First-principles data

Crystal	Space group	Functional	Remark	Formation energy [eV/atom]
TaPt2Ag	I4/mmm, no. 139	PBEsol	-	-0.43
AgPdAu6	I4/mmm, no. 139	HSE06	-	-0.07
ordered Ta1.5Nb0.5Mo	P4/mmm, no. 123	vdW-DF3-opt1	-	-0.13
TaV3Si2C2	P3m1, no. 156	HSE06	-	-0.64
ordered Ga0.8Al0.2N	I-4, no. 82	HSE06	-	-0.74
ordered InTe0.5S0.5	Pmn2_1, no. 31	r2SCAN	doubtful: it relaxed to a cell whose proportions differ from the given one's by over 8%	-0.52
Li2CdF6	Fm-3m, no. 225	PBEsol	-	-1.62
ordered TaSi0.75Ge0.25	C2/m, no. 12	HSE06	doubtful: it includes the strain energy of another functional's geometry	-0.26
Cd5ZnS5Te	Cm	r2SCAN	-	-0.68
Na4BaSb2	R-3m	PBEsol	-	-0.60
W2CuPt	Pmmm, no. 47	r2SCAN	-	0.09
Mg5CdSe6	P31m	PBEsol	-	-1.11